DFT results

| Crystal | Symmetry | System | Theory | Remark | Result |
|---|---|---|---|---|---|
| gas-phase reaction Zr(NHMe)4 → Zr(NHMe)3 + NHMe | - | - | a collision-limit estimate on ωB97M-V//PBE0-D3(BJ) | not checked against measurements | maximum possible log10 k∞ at 200 °C, k∞ in s⁻¹ -23.3; maximum possible log10 k∞ at 300 °C, k∞ in s⁻¹ -15.9; maximum possible log10 k∞ at 400 °C, k∞ in s⁻¹ -10.8 |
| cubic indium oxide | - | Ir-on-In substitution, in its lowest form at each charge | HSE | not checked against measurements | relaxation volume of the defect with charge 0 -5.7 Å3; formation energy sensitivity to equibiaxial tensile strain in the (001) plane for the defect with charge 0, ∂E_form/∂ε 62 meV/%; strain derivative of the defect formation energy for uniaxial stress along [110] (tensile strain positive), charge state 0, minimum over defect orientations 11 meV/%; maximum ∂E_form/∂ε over orientations, uniaxial tension along [110] with lateral relaxation, charge state 0 31 meV/% |
| bare monoclinic HfO2(-111) | - | F atom (in F5Mo; bonded to Mo, and to Hf of the surface; one of 2 alike) of reacted MoF6 (split into F5Mo (on Hf and O) and F (on Hf)), coverage 0.76 per nm² | r2SCAN+rVV10 | other products may be lower | d_F-Mo 2.06 Å; d(F–Hf_surf) 2.09 Å; z coordinate relative to the highest non-hydrogen atom of the slab without adsorbate 1.1 Å |
| bcc Mo Σ23 asymmetric GB (40.5°, (5 1̄4 3)/(5̄ 1̄3 6)) with an interstitial O atom | - | site ranked 82 of 86 from the most stable by a learned potential, 0.66 solute atoms per nm² | PBEsol + Landauer transport | the same calculation in r2SCAN missed its lab check on pure metals' clean boundaries | segregation-induced change in GB specific resistance 0.072 fΩ m²; RA product 0.964 fΩ m²; mean electron reflectivity seen from the (5 1̄4 3) grain 55.0 %; mean electron reflectivity seen from the (5̄ 1̄3 6) grain 54.5 %; Landauer conductance divided by cross-sectional area 0.5682 ×10¹⁵ S/m² |
| zinc blende Al0.67Sc0.33N with Y on 8.33% of the cation sites | - | stress-free, one quasi-random Al28Sc16Y4N48 cell | r2SCAN+rVV10 | not checked against measurements | cell parameter a 4.602 Å |
| α-cristobalite SiO₂(101) slab terminated by 2.4 Me3SiO and 2.4 OH groups per nm² of surface | - | surface Si atom (bonded to O and 2 C, and to F of the adsorbate; 1.4 Å below the adsorbate-free surface's top heavy atom; one of 2 alike) beside reacted ClF3 (split into CH3Cl (with CH3 from the slab, with no bond to the surface), CH3F (with CH3 from the slab, with no bond to the surface) and 2 × F (on Si)), coverage 0.61 per nm² | r2SCAN ΔSCF on r2SCAN+rVV10 geometries | its lab check passed, but had no case like this; one of several forms of this termination; other products may be lower | binding energy E_b of the silicon 2p3/2 level with respect to the vacuum level of the surface without adsorbates (calibrated to one measured line) 106.86 eV; Si 2p3/2 binding energy shift relative to the substrate peak -0.98 eV; initial-state Si 2p3/2 chemical shift referenced to the substrate signal -0.99 eV; Si 2p3/2 final-state shift vs. the substrate line 0.01 eV |
| aqueous cleavage of the Si-O bond of Si(OH)3-OH by HF with acetic acid | - | 3 further explicit waters, etchant at 1 mol/L, its parts already together, associative path | ωB97M-V/C-PCM//B3LYP-D4 | this method missed its lab check; in ωB97M-V/SMD it lies below a neighboring minimum, so is no barrier from that side | Gibbs energy ΔG of transition state 2 (transfer of hydrogen) relative to the infinitely separated reactants at 25 °C 29.1 kJ/mol |
| amorphous InGaZnO₄ | - | O atom (bonded to 1 In, 1 Ga and 2 Zn; 3.11 Å from the defect) at interstitial H (charge +1; as a hydroxyl; nearest metals Ga at 2.4 Å, Zn at 2.5 Å, In at 2.7 Å, Ga at 2.8 Å and In at 3.1 Å) | r²SCAN | not checked against measurements; a learned potential made the glass; without the cell's charged background, about 0.2 eV higher per unit of positive charge; with the core hole its sign may differ | O 1s XPS binding energy shift (initial-state approximation) referenced to the mean of all O sites in the defect-free film -0.09 eV; initial-state oxygen 1s core-electron binding energy minus that of the same atom without the defect 0.09 eV |
| LiSr2Ge3 | Fmmm | r2SCAN structure, axes a < b < c | r2SCAN+SOC + Boltzmann transport with a constant mean free path | not checked against measurements | relative resistivity change in a transverse magnetic field (orbital effect, averaged over three axes, B times mean free path of 100 T nm) 0.99 %; relative resistivity change in a transverse magnetic field (orbital effect, averaged over three axes, B times mean free path of 1000 T nm) 44 %; orbital LMR at B × MFP = 100 T nm (mean of three axes) 0.20 %; orbital LMR at B × MFP = 1000 T nm (mean of three axes) 3.2 % |
| rutile titanium dioxide | - | Sb-on-Ti substitution | r2SCAN with HSE06 band edges + a polaron self-interaction correction | the host's gap is unsure; this method missed its lab check | transition level ε(+1/0) measured from the VBM 3.17 eV; donor ionization energy (+1/0) 0.21 eV |
| gaseous ZnF2 | - | name: zinc difluoride | binary-encounter-Bethe (BEB) theory on Hartree-Fock orbitals with an ωB97M-V threshold | not checked against measurements | total electron-impact ionization cross section at 15 eV 0.0779 Å²; total electron-impact ionization cross section at 20 eV 0.707 Å²; total electron-impact ionization cross section at 30 eV 2.04 Å²; total electron-impact ionization cross section at 50 eV 3.59 Å²; total electron-impact ionization cross section at 70 eV 4.31 Å²; total electron-impact ionization cross section at 100 eV 4.71 Å² |
| amorphous In-Ga oxide (In:Ga = 1:1) | - | O atom (of a hydroxyl; neighbours In at 2.07 Å (which has 4 O), In at 2.18 Å (5 O); H at 0.981 Å; 0.98 Å from the defect) at interstitial H (charge +1; as a hydroxyl; nearest metals In at 2.6 Å, In at 2.7 Å, Ga at 2.8 Å, In at 2.8 Å and Ga at 2.9 Å), 1 eV broadening, energy scale calibrated to ZnO's measured peak | LAK with a full core hole on r2SCAN geometries | not checked against measurements; a learned potential made the glass | cross-section at the top of the only O K-edge NEXAFS peak 1.30 Mb |